DFT results

CsGdTe4 (P4/nbm) was studied in r²SCAN, where its volume equals 38.2 Å³ per atom.

Within r²SCAN, the neutral tellurium self-interstitial (Teᵢ) in tetragonal La₄AsTe₇ (P4̄m2) (relative to the pure elements, supercell of 24 atoms) is found to have a defect formation energy of 3.66 eV.